{"formula": "HfS4Sr", "sg": "P42/mmc", "xc": "r2SCAN+rVV10", "formation energy [eV/atom]": -1.58}
{"formula": "CMn3Ta", "sg": "Pm-3m", "xc": "DFT (r2SCAN)", "magnetic moment [μB/atom]": 0.13}
{"formula": "BaHgO2", "sg": "I4/mcm", "xc": "DFT (r2SCAN)", "magnetic moment [μB/atom]": 0.00}
{"formula": "GaAlTeS", "sg": "P63mc", "xc": "r2SCAN+rVV10", "density [g/cm³]": 4.11, "energy above competing phases [meV/atom]": 103, "cohesive energy [eV/atom]": 3.72}